First-principles data

r2SCAN+rVV10 gives the ligand transfer F* + Al(CH3)3 → CH3* + AlF(CH3)2, which hands CH3 to a top Al atom (originally bonded to 2 O and 2 F; already with 2 CH3 in place of as many F) on fluorinated α-phase Al2O3(0001) with 10.2 F per square nanometre (surface unit cell of 1.37 nm²) (remark: other bonds change too; the product has a lower form; the starting surface has a lower form) a zero-point energy correction to the reaction energy, from separated reactants to separated products of 0.02 eV.
RPBE on r2SCAN geometries predicts that interstitial Hf in amorphous Pd80Si20 (atom relaxed after insertion at the largest voids, unweighted mean over sites) (remark: not checked against measurements; a learned potential made the glass) has an E_sol (ref. bulk Hf) of -1.52 eV.
DFT-r2SCAN gives an O atom (bonded to 2 In and 1 Zn; 3.63 Å from the defect) at an O vacancy holding two H (charge 0; as two H on metals; the missing O was bonded to 3 In; nearest metals In at 1.9 Å, In at 2.3 Å, In at 2.4 Å, Zn at 3.2 Å and Zn at 3.3 Å) in amorphous ternary oxide containing indium and zinc in a mole ratio of 1 to 1 (remark: such values missed their lab check; a learned potential made the glass; includes a lasting rearrangement of the glass) a ¹⁷O QCC (C_Q) of 3.65 MHz and an electric field gradient asymmetry parameter of 0.17.
binary-encounter-Bethe (BEB) theory on G0W0 levels//ωB97X-D3(BJ) predicts that gaseous Si(vinyl)F (name: fluoro(vinyl)silicon) (remark: not checked against measurements) has a σ_ion (total, electron impact, 70 eV) of 9.33 Å², a σ_ion (total, electron impact, 100 eV) of 9.11 Å², a σ_ion (total, electron impact, 200 eV) of 7.29 Å², a σ_ion (total, electron impact, 500 eV) of 4.33 Å² and a σ_ion (total, electron impact, 1000 eV) of 2.64 Å².
RPBE//rev-vdW-DF2 predicts that an acac overlayer on the mixed Al/Ru termination of RuAl(110) (1.77 nm² cell, acac: acetylacetonate) (remark: not checked against measurements; the surface itself rearranges; a forced packing, past saturation) has an integral formation energy per adsorbate at 4.5 nm⁻² coverage, vs. CH4(g), H2O(g) and H2(g) of 8.00 eV.
RPBE predicts that Cu adatom on Cu(1 ML)/Pt(111), pseudomorphic (remark: the same calculation in r2SCAN+rVV10 missed its lab check on metal adatoms; the added element's arrangement is assumed) has an Ead, free-atom reference (negative for exothermic adsorption) of -2.428 eV.
DD-PBE0 on HSE06 geometries predicts that Nb on Hf's site next to interstitial N in monoclinic HfO2 (space group P21/c) (charge -1, spin 1/2, about C1 symmetry, nucleus: Nb with 7 O at 2.00 to 2.33 Å and 1 N at 2.10 Å, part of the defect and with the most spin) (remark: this charge is never the stable one) has a Voronoi spin population of the atom of 0.789 electrons.
DFT-HSE06 predicts that a Rh substitutional on Mg in Mg1 Se8 Zn7 (space group F-43m, #216) (ordered compound, μi set to the pure elements) (remark: a hybrid suits this metal reservoir poorly; not checked against measurements) has a formation energy for EF in the middle of the band gap of 2.94 eV, a most stable charge state with the Fermi level at midgap of 0.00 e, a defect formation energy at the valence band maximum (q = +1) of 2.57 eV, a defect formation energy at the valence band maximum (q = 0) of 2.94 eV and a defect formation energy at the valence band maximum (q = -1) of 5.05 eV.
r2SCAN-D4/SMD//B3LYP-D4 predicts that the aqueous etch step in which HF2⁻ breaks the Si-O bond of the Si(CH2CH2CF3)(CH3)2-OSiH3 cluster (a model for a silylated oxide or low-k layer) (explicit solvation by 3 further H2O, 1 mol dm⁻³ etchant, direct mechanism involving no adduct, as an alternative to the lowest route found) (remark: this method missed its lab check) has a ΔG‡(25 °C, largest rise from reactants or any earlier minimum) of 94.2 kJ mol⁻¹.
rev-vdW-DF2//r2SCAN+rVV10 gives the etch step (*N)3Si(NH2) + HCl(g) → (*N)2SiCl(NH2) + *NH (HCl breaking the Si-N back bond) on (10-10) surface of β-Si3N4 terminated by NH2 (4.5 nm⁻²) and NH (4.5 nm⁻²) (1.32 nm² supercell) (remark: not checked against measurements) a reaction energy ΔEr (product relative to isolated reactants) of 0.46 eV and a ΔE_rxn (separated reactants → product, best site found) of 0.33 eV.
r2SCAN+rVV10 gives an antiparallel bilayer of MgBr2 on SnSe2 sliding from AbC AcB to AbC BaC stacking (sites lettered from the bottom, anions in capitals, strained to a common lattice) (remark: not checked against measurements) a lattice constant a of 3.817 Å, a biaxial strain in the SnSe2 layer of 0.05 %, a biaxial strain in the MgBr2 layer of -0.08 %, a shift in the vacuum electrostatic potential step, Δ(V_above − V_below) of -3.0 mV, a switchable vertical polarization in 2D (half the absolute difference in areal dipole density between the two states) of 0.013 pC/m and an interlayer binding energy in AbC AcB stacking of 12.67 meV Å⁻².
r2SCAN with half a core hole predicts that the O atom (of those within 4 Å) whose 1s level changes most at an O vacancy (charge 0) in amorphous ternary oxide containing gallium and zinc in a mole ratio of 1 to 5 (remark: such values missed their lab check; a learned potential made the glass; some sites include a lasting rearrangement of the glass) has an O K-edge XANES centre-of-gravity shift relative to the defect-free host at the same atom, averaged over the 3 sites coordinated by 3 Zn of 0.03 eV and an O K-edge XANES centre-of-gravity shift relative to the defect-free host at the same atom, averaged over the 9 sites coordinated by 4 Zn of -0.02 eV.
r2SCAN+rVV10 predicts that the band of the O-H stretch of weakly hydrogen-bonded OH bonded to Si (the higher in wavenumber of 2 such; 2 modes per cell) at the reacting site before the step O-H* + RuCp2 → O-Ru(C5H5)* + CpH on α-cristobalite SiO2(101) with 4.9 single silanols per nm² (1.6 nm² cell) (remark: such values missed their lab check in r2SCAN+rVV10) has an intensity-weighted mean harmonic frequency of 3773 cm^-1 and a harmonic wavenumber ν̃ of the deuterated analogue (D instead of H) of 2747 cm^-1.
LAK on r2SCAN geometries predicts that an In atom (bonded to 5 O; 3.43 Å from the defect) at an O vacancy holding one H (charge -1; as H on metal; the missing O was bonded to 2 In and 1 Ga; nearest metals In at 2.0 Å, Ga at 2.2 Å, In at 2.3 Å, In at 3.4 Å and Ga at 3.6 Å) in amorphous In-Ga-Zn oxide (In:Ga:Zn = 3:1:1) (remark: such values missed their lab check, which had only other elements; a learned potential made the glass; metals trap two of the electrons, and in HSE06 such forms are almost never as stable as charge +1) has a C_Q(¹¹⁵In) of 220 MHz.
RPBE-D3(0) on r2SCAN+rVV10 geometries predicts that one Br atom on free-standing graphene with a divacancy whose 4 rim atoms each carry one H (remark: r2SCAN+rVV10 missed the one such barrier measured; the atom probably desorbs more easily than it passes; partly strain, at r2SCAN+rVV10's lattice constant) has an energy barrier for passing through the sheet from the landing site of 4.28 eV.
optB88-vdW//rev-vdW-DF2 gives Al(iPr-amd)I2 adsorbed on Al/Cu-terminated θ-CuAl2(101) (iPr-amd: N,N'-diisopropylacetamidinate) (remark: the same calculation in rev-vdW-DF2 missed its lab check on binding energies; some starts fell apart, so it may be short-lived) a harmonic Gibbs free energy of adsorption at 10 Pa and 200 °C of 0.16 eV, a harmonic Gibbs free energy of adsorption at 10 Pa and 300 °C of 0.49 eV and a harmonic Gibbs free energy of adsorption at 10 Pa and 400 °C of 0.81 eV.
ωB97X-D3(BJ) predicts that an intermediate in the gas-phase exchange of ligands between B(CH2CH3)(CH3)2 and Zn(C2H5)2 to give B(CH2CH3)2(CH3) and Zn(C2H5)(CH3) (2S+1 = 1, both reactant-side and product-side bonds present) has a Mayer bond index of the additional C–Zn bond joining the two reactants of 0.19 and a net Hirshfeld charge on the first reactant moiety of -0.25 e.
HSE06 (partly with r2SCAN force constants) + T-matrix gives an O substitutional on P in GaP (gallium phosphide) (q = -1) (remark: not checked against measurements; the defect's scattering is probably a little low; a charged defect's resonance can depend on the cell's size; from a small supercell, whose images affect the defect strongly) a lowest-lying phonon scattering resonance frequency, phase-shift derived, sharp or broad of 2.3 THz.
RPBE on rescaled r2SCAN geometries gives a suspended (010)-oriented film, 3.09 nm in thickness, of TiSi2 (titanium disilicide) (space group Fddd, #70) (a < b < c, 45 atomic layers thick, both surfaces Si-terminated, cut 0.72 Å above the next Ti plane, T = 300 K, transport along [10-1]) (remark: not checked against measurements) a ballistic conductance per unit width G/W of 18.7 G₀/nm, a Sharvin conductance per unit cross section GSh/A of 0.465 ×10¹⁵ S/m², a ballistic conductance per unit area normalised by its bulk value of 0.807 and a σ/σ_bulk (same constant τ) of 0.617.
PBEsol on r2SCAN geometries gives Be diffusion by exchange with a vacancy in TiB2 (titanium diboride) (space group P6/mmm, #191) (on the Ti sublattice, in a pair with one Ti vacancy) (remark: not checked against measurements; may not be converged with the cell's size) a vacancy–solute binding energy, positive for attraction of -0.06 eV.
LAK on r2SCAN geometries gives an In atom (bonded to 6 O at 2.11 to 2.39 Å) in amorphous 3:2:1 indium-gallium-zinc oxide (undefected host, quenched structure no. 4) (remark: such values missed their lab check, which had only other elements; a learned potential made the glass) a C_Q(¹¹⁵In) of 242 MHz.
LC-ωPBE-D3(BJ)/SMD//B3LYP-D4 predicts that Si-Si bond cleavage in SiH2(SiH3)-SiH3 (a cluster model of silicon) by HF2⁻ in aqueous solution (no further explicit waters, etchant at 1 mol/L, an alternative to the lowest path found, direct path with no adduct) (remark: this method missed its lab check; with so few waters the barrier may be far off) has a ΔG‡(25 °C, largest rise from reactants or any earlier minimum) of 95.6 kJ mol⁻¹.
RPBE//r2SCAN+rVV10 gives the reaction In (adatom) + Ga (top layer) → In (top layer) + Ga (adatom) (incorporation of an adatom) on clean (110) surface of GaSb (surface cell area 1.58 nm²) (remark: not checked against measurements; includes a rearrangement of the surface) an incorporation energy, with negative values meaning that incorporation is favored of 0.36 eV.
rev-vdW-DF2 predicts that the surface reaction MoCl4(ad) → MoCl3(ad) + Cl(ad) on the Si termination of tetragonal MoSi2(112) in the presence of preadsorbed Si (16.9 atoms per nm²) (1.24 nm² surface supercell) (remark: this method missed its lab check on clean surfaces' barriers; the layer has a lower arrangement that the search missed; the surface itself rearranges; counts from the reactant's rearranged layer; the barrier may be too low, as DFT didn't follow the whole path; the clean surface's value is doubtful) has a transition-state destabilization relative to the clean surface, both energies referenced to the gas (positive = less stable) of 0.03 eV.
G0W0@ωB97X-D3(BJ)//ωB97X-D3(BJ) gives gaseous OsO2Cl (name: chlorodioxoosmium) (remark: not checked against measurements) an EB of occupied level 7 (numbered from the HOMO, degenerate levels grouped) of 13.4 eV, an EB of occupied level 8 (numbered from the HOMO, degenerate levels grouped) of 13.4 eV, an EB of occupied level 9 (numbered from the HOMO, degenerate levels grouped) of 13.9 eV, an EB of occupied level 10 (numbered from the HOMO, degenerate levels grouped) of 14.8 eV, an EB of occupied level 11 (numbered from the HOMO, degenerate levels grouped) of 15.2 eV and an EB of occupied level 12 (numbered from the HOMO, degenerate levels grouped) of 15.5 eV.
optB88-vdW//rev-vdW-DF2 predicts that Ir(CH2CHCH2)(CO)3(a) → Ir(CH2CHCH2)(CO)2(a) + CO(a) on Ir(111) precovered with 5.6 × 10¹⁴ NH/cm² (1.61 nm² surface supercell) (remark: the same calculation in rev-vdW-DF2 missed its lab check on clean surfaces' barriers; a bond is so stretched that an adsorbate may be little more than its pieces; a ligand is bound by another atom than usual; the layer rearranges into a higher form than its reference, and a lower one may exist; an adsorbed state may be short-lived; the layer has a lower arrangement that the search missed; the search may have missed a lower arrangement of the layer) has an intrinsic activation energy of the surface step, from the adsorbed reactant of 0.03 eV.
PBEsol on HSE06 geometries gives B on Si's site next to Si on Hf's site in HfSiO4 (space group I41/amd) (charge 0, spin 1/2, about C1 symmetry, nucleus: Si with 4 O at 1.59 to 1.66 Å, 3.13 Å from the atom with the most spin) (remark: a lower, rearranged state exists) a Voronoi spin population of the atom of 0.008 electrons.
PBEsol (partly with r2SCAN force constants) + T-matrix and Boltzmann transport gives Sb on Ga's site in wurtzite GaN (space group P63mc) (charge +1, 1 unpaired electron, no free-carrier scattering, 1e20 defects/cm³) (remark: the same calculation in r2SCAN missed its lab check on dopants that give free carriers; the defect's scattering is probably a little low; leaves out scattering by the defect's spin or reorientation) an average phonon-defect scattering rate at 1 THz of 1.0 ns⁻¹, an average phonon-defect scattering rate at 1.5 THz of 9.8 ns⁻¹, an average phonon-defect scattering rate at 2 THz of 110 ns⁻¹, an average phonon-defect scattering rate at 3 THz of 150 ns⁻¹, an average phonon-defect scattering rate at 4 THz of 55 ns⁻¹ and an average phonon-defect scattering rate at 6 THz of 42 ns⁻¹.
DFT-r2SCAN predicts that an O atom (bonded to 3 Ga; 2.51 Å from the defect) at an O vacancy with one H 2.8 Å away (charge -1; as H on metal; the missing O was bonded to 2 Ga and 1 Zn; the metals nearest to the vacant site are Ga at 1.5 Å, Ga at 1.5 Å, Zn at 2.6 Å, Ga at 3.5 Å and Zn at 3.5 Å) in amorphous ternary oxide containing gallium and zinc in a mole ratio of 2 to 1 (remark: not checked against measurements; a learned potential made the glass; metals trap two of the electrons; without the cell's charged background, about 0.2 eV higher per unit of positive charge; with the core hole its sign may differ) has an O 1s BE shift (initial state only) vs. mean O BE of the defect-free film of -0.15 eV and an initial-state O 1s core-level binding energy shift relative to the same atom in the defect-free structure of -0.72 eV.
r2SCAN+rVV10 gives a 3-atom Re cluster on bare β-Mo2N(001) (unreacted with the surface) (remark: this method missed its lab check; rests on an intact structure that is metastable against reacting with the surface; the slab's magnetism may be an artefact; the heaped form may be barely stable, or a saddle) a heaped or upright minus flat-lying energy difference of 1.49 eV.
r2SCAN+rVV10//rev-vdW-DF2 predicts that HCOOH(ads) → HCOO(ads) + H(ads) on Mo(321) at an I precoverage of 5.4 nm⁻² (1.11 nm² surface supercell) (remark: not checked against measurements; the layer rearranges into a higher form than its reference, and a lower one may exist) has a reaction energy at infinite separation of the adsorbed species of -1.22 eV.
DFT-PBEsol gives CoAl (space group Pm-3m) (under a constant hydrostatic pressure of 4 GPa, in tension along [100], other stresses relaxed, stress and strain counted from the hydrostatic state) (remark: not checked against measurements; in r2SCAN an instability sets in before the peak) an ideal tensile strength (ITS, first local maximum in true stress) of 50.3 GPa and an engineering tensile strain at peak stress of 62.5 %.